| Formula | Symmetry | Case | Theory | Result |
|---|---|---|---|---|
| Pd3Ir4V | I4/mmm | using the VIr4Ni3 cell parameters | PET-OMat-S (machine-learned potential) | bulk modulus 458 GPa |
| CdTa8 | I4/mmm | - | DFT (r2SCAN) | density 15.71 g/cm³; mean distance to the nearest neighbour 2.844 Å; lattice constant a 9.786 Å; lattice constant c 3.443 Å; mean distance from the Cd site to its 14 nearest neighbours 3.094 Å |